DFT results

[r²SCAN] cubic Ga3Y (Pm-3m): energy of formation = -0.5 eV/atom
[r2SCAN+rVV10] tetragonal GaZn4Rb3F12 (I4mm): energy of formation = -2.7 eV/atom
[r²SCAN] orthorhombic WAl2O6 (Pbcn): energy of formation = -2.8 eV/atom
[LDA] trigonal Al7La16N12 (P-3m1): energy of formation = -1.1 eV/atom
[r²SCAN] Ni6Ag3Zn2In13 (P3m1): energy of formation = -0.1 eV/atom
[r²SCAN] α-cesium lead trichloride: energy of formation = -1.8 eV/atom
[r²SCAN] monoclinic BiLa3O3 (C2/m): energy of formation = -3.0 eV/atom
[r²SCAN] K2Ti2O5 (C2/m): energy of formation = -2.9 eV/atom
[r2SCAN+rVV10] rhombohedral ScCsS2 (R-3m): energy of formation = -2.0 eV/atom
[GGA-PBEsol] Re3B4 (P63/mmc): energy of formation = -0.4 eV/atom
[r2SCAN+U] monoclinic Ti5Cu2O11 (C2/m): energy of formation = -2.8 eV/atom
[r²SCAN] orthorhombic Zn2CdMg2S5 (Pmm2): energy of formation = -1.2 eV/atom